Computed values

## Co₃Al [Fm3̄m], transition: Curie
PBE linear response, Monte Carlo results
Curie point from linear-response theory: 959 K

## TiFeCo₂ [Fm3̄m], transition: Curie
PBE linear response, Monte Carlo results
Curie point from linear-response theory: 1150 K